We ran r2SCAN on r2SCAN+rVV10 geometries on a slab model of the tetragonal HfO2 (101) surface (P42/nmc, free-standing, 6 cation layers) (hkl for a 3.6 × 3.6 × 5.2 Å cell, bare, 2 × (Hf → In) and 1 V_O per 45 Å² cell, dopants mid-slab) (remark: not checked against measurements; the doped film is only metastable; includes a rearrangement of a face) and found that its dopant solution energy per In atom, bixbyite In2O3 consumed and monoclinic HfO2 released is 0.485 eV per In and its unsigned change in vacuum-level step relative to the undoped film is 0.26 eV.